First-principles data

compound & case & functional & remark & E_slab+ads − E_slab − E_ads,free [eV] \\
\hline
HCOOH on a-Si3N4 with 4.3 NH2 and 4.3 NH per nm² & non-dissociative adsorption, θ = 0.86 nm⁻² & ωB97M-V//r²SCAN+rVV10 & not checked against measurements; one small patch, and a learned potential made the glass; the surface is metastable, as it has a lower form & -0.91 \\